{"formula": "MgCu4Sn-type GdMgNi4", "xc": "DFT (r2SCAN)", "V/N [Å^3/atom]": 14.1}
{"formula": "LiYAsH", "sg": "P4/nmm", "xc": "r2SCAN+rVV10", "shear modulus of elasticity [GPa]": 36, "Young's modulus of elasticity [GPa]": 89}